First-principles data

Calculations on gaseous MgCp(SiH3)⁻ (doublet, anion of: (cyclopentadienyl)(silyl)magnesium) with ωB97X-D3(BJ) yield a shortest Mg-C distance (center to ligand) of 2.467 Å, a longest Mg-C distance (center to ligand) of 2.487 Å, a Mg-Si distance of 2.646 Å and a Cp-Mg-Si angle of 118 degrees.